Computed values

| Crystal | Space group | Case | Functional | Remark | Result |
|---|---|---|---|---|---|
| H atom transfer from adsorbed CHNH to the Al-terminated NiAl(100) surface, leaving CNH* | - | - | rev-vdW-DF2 | this method missed its lab check | E$_a$ from the adsorbed reactant 1.72 eV |
| an N vacancy near the interface of SiO2 on the polar faces of GaN | - | 0.7 Å into the GaN from interface 2, the N face, (000-1), of GaN against SiO2, total charge +2, reaction: H in the N vacancy → the vacancy + H on a nearby anion | r2SCAN + transition-state theory with a kT/h prefactor | one path at one site in one model; may include a change elsewhere in the stack; not checked against measurements | log10(k$_{forward}$ [s⁻¹]), ZPE included, at 125 °C -5.8; log10(k$_{forward}$ [s⁻¹]), ZPE included, at 400 °C 2.1; decadic logarithm of the ZPVE-corrected rate constant of the reverse reaction in s⁻¹ at 125 °C -8.7; decadic logarithm of the ZPVE-corrected rate constant of the reverse reaction in s⁻¹ at 400 °C 0.4 |
| amorphous In-Ga mixed oxide with a molar In-to-Ga ratio of 3:1 | - | In atom (neighbours O at 2.06, 2.08, 2.10, 2.19 and 2.20 Å; nearest metal Ga at 3.24 Å; 2.18 Å from the defect) at an O vacancy (charge +2; the missing O was bonded to 4 In; nearest metals In at 2.2 Å, In at 2.4 Å, In at 2.7 Å, In at 2.7 Å and In at 3.3 Å) | HSE06 ΔSCF on r2SCAN geometries | not checked against measurements; a learned potential made the glass; includes a lasting rearrangement of the glass; without the cell's charged background, about 0.2 eV higher per unit of positive charge | In 3d XPS binding energy shift vs. the mean over In atoms in the defect-free film 0.43 eV |
| GaSb | F-43m | in shear on (110) along [001], other stresses relaxed | r²SCAN | - | strain perpendicular to the slip plane at a shear strain of 21% 0.7 %; strain perpendicular to the slip plane at a shear strain of 24.5% 1.4 %; strain perpendicular to the slip plane at a shear strain of 28% 2.3 %; strain perpendicular to the slip plane at a shear strain of 29.5% 3.2 %; strain perpendicular to the slip plane at a shear strain of 31.5% 4.7 % |
| reaction HF* → F* + H* on Ru/Si-terminated CsCl-type RuSi(110) precovered with 10.3 F per nm² | - | slab area 0.97 × 10⁻¹⁴ cm² per cell | harmonic transition-state theory on rev-vdW-DF2 | this method missed its lab check on clean surfaces' barriers; the surface itself rearranges; the layer rearranges into a lower form than its reference; the layer has a lower arrangement that the search missed; the barrier may be too high, as the path starts above the reactants' lowest state; counts from the reactant's rearranged layer; the top may be too high, as its layer is in a higher form than the reactant's; the search may have missed a lower arrangement of the layer; may include a further rebuilding of the surface; the layer is metastable; a lower path, on which other bonds change too, may exist | lg(k$_{fwd}$/s⁻¹) at 200 °C -5.1; lg(k$_{fwd}$/s⁻¹) at 300 °C -2.0; lg(k$_{fwd}$/s⁻¹) at 400 °C 0.2 |
| reaction Mo(C6H6)2* → Mo(cyclo[CCHCHCHCHCH])(C6H6)* + H* on Si-terminated tetragonal MoSi2(112) precovered with 6.1 Cl per nm² | - | slab area 1.65 × 10⁻¹⁴ cm² per cell | harmonic transition-state theory on rev-vdW-DF2 | this method missed its lab check on clean surfaces' barriers; the surface itself rearranges; the layer rearranges into a higher form than its reference, and a lower one may exist; the search may have missed a lower arrangement of the layer; may include a further rebuilding of the surface; any barrier to entering the layer is left out; only an estimate, as no saddle converged; may be too fast, as any rise to the separated fragments isn't counted | log10(s$_r$) at 300 °C, with s$_r$ the reactive sticking coefficient without blocking by the layer -5.5 |
| (001)-oriented LaNiO$_3$/P4mm-PbZr$_{0.5}$Ti$_{0.5}$O$_3$/LaNiO$_3$ heterostructure with LaO-terminated electrodes under short-circuit boundary conditions | - | 17 cation layers thick, (Zr,Ti)O$_2$-terminated, ordered alloy, cubic perovskite LaNiO$_3$ electrodes strained to the film, abrupt single-domain model | spin-polarized r2SCAN+rVV10 on geometries relaxed without spin | the same calculation in r2SCAN+rVV10 missed its lab check; the electrode is strained by up to 5.1%; sensitive to spin; carriers spilled into the film in r2SCAN+rVV10, so barriers and fields reflect a pinned band edge, not the interface; includes any change in the interface's bonding | ΔΦ$_B$ for electrons (P away from electrode − P toward electrode) 1.96 eV |
| hydroxylated wurtzite ZnO(0001) with a bridging OH density of 5.6 × 10¹⁴ cm⁻² | - | surface O atom (bonded to 2 H and Zn; donating an H bond to Cl, donating 2 H bonds to O; 0.6 Å above the adsorbate-free surface's top heavy atom) beside reacted Cl2 (split into Cl (on Zn) and Cl (on O and Zn)), surface coverage 0.92 nm⁻² | r2SCAN+rVV10 | the slab has an unscreened polarization field; other products may be lower | O-H bond distance 1.00 angstrom; O-Zn bond distance 2.03 angstrom; shortest H···acceptor distance for H-bonds donated to O 1.68 angstrom; H···Cl distance as donor D in D–H···Cl 2.52 angstrom |
| BP (F-43m) with a substitutional silicon concentration of 1.3×10²¹ cm⁻³ (3.12% of the boron sublattice) | - | periodic charge-neutral doping, pristine r2SCAN lattice constants, SOC not included | LAK on r2SCAN geometries | not checked against measurements | Fermi level relative to the conduction band minimum in the rigid-band model of the undoped host with the same number of electrons 0.296 eV; g(E$_F$) of the undoped host in the rigid-band model at equal electron concentration 6.9e+21 per eV per cm³ |
| the reaction Ir(C2H4)2(Cp)* → Ir(C2H4)2* + (Cp)* on Ir(211) | - | - | rev-vdW-DF2 | this method puts whole depositions too far uphill; an adsorbate's ring lies on the surface, and has nearly left its metal | reaction energy at infinite separation of the adsorbed species -0.82 eV |
| amorphous multicomponent oxide with In, Ga and Zn cations in a mole ratio of 3:2:1 | - | Ga atom (bonded to 5 O at 1.81 to 2.09 Å), no defects, quench #4 | r2SCAN with semicore states | such values missed their lab check; a learned potential made the glass | ⁷¹Ga quadrupole coupling C_Q (eQV_zz/h) -28.0 MHz |
| H elimination from adsorbed Ru(dmpd)2, Ru(dmpd)2* → Ru(CH$_3$C(CH)CHC(CH$_2$)CH$_3$)(dmpd)* + H*, on Ru(10$\bar{1}$5) at a CO precoverage of 5.9 nm⁻² | - | 1.69 nm² cell, dmpd: 2,4-dimethylpentadienyl | rev-vdW-DF2 | this method missed its lab check on clean surfaces' barriers; any barrier to entering the layer is left out | apparent activation energy relative to the gas-phase reactant -3.51 eV |
| cyclo[CH(SiCl)CHCHCHCH]* ⟶ (Cp)* + SiCl* on Ti$_5$Si$_3$(0001) with mixed Si/Ti termination | - | - | optB88-vdW//rev-vdW-DF2 | the same calculation in rev-vdW-DF2 missed its lab check; the program warned about an electronic state; only an estimate, as no saddle converged; the top lies below the separated reactants or products | E$_a$ from the adsorbed reactant -0.05 eV |
| θ-alumina | C2/m, No. 12 | Mg–Si complex (Mg$_{Al}$–Si$_{Al}$), charge +1, spin 1/2, on the Al site with 4 O at a mean 1.77 Å and the Al site with 6 O at a mean 1.93 Å, about C1 symmetry, nucleus: Mg with 6 O at 1.98 to 2.12 Å, part of the defect, 2.12 Å from the atom with the most spin | HSE06 | HSE06, which gave the structure, may spread the hole too far | magnesium-25 quadrupole coupling constant eQV_zz/h 5.91 MHz; η 0.57; Voronoi spin population of the atom -0.003 electrons; s-projected spin magnetization within the atom's PAW sphere -0.001 electrons; spin-up minus spin-down p occupation in the atom's PAW sphere -0.001 electrons |
| AuAl$_2$ (purple plague) | Fm$\bar{3}$m, No. 225 | vacancy-mediated migration of Na, substitutional on the Al site, paired with an Al vacancy, chemical potentials limited by the elemental phases or spontaneous vacancy formation, competing compounds neglected | PBEsol on r2SCAN geometries | the same calculation in r2SCAN missed its lab check; diffusion in real samples may be far faster | Au-rich activation energy for diffusion via equilibrium vacancies 1.95 eV; Al-rich activation energy for diffusion via equilibrium vacancies 2.63 eV |
| C | Fd-3m | Sn on C's site next to interstitial H, net spin 1 μB at charge 0 and 0 μB at charge -1 | HISS | the pair isn't bound at some charges; this method missed its lab check | E(0/-) - E$_{VBM}$ 4.29 eV; E$_{CBM}$ - E(0/-) 1.73 eV |